Calculated properties

Task: estimate the WC result for TiCoCuAl in Pmm2.
Answer: volume 12.9 Å³/atom

Task: estimate the optB88-vdW result for Y3CuAl3Sn2 in P-62m.
Answer: density of states within about 0.2 eV of the Fermi level 0.478 states/eV per atom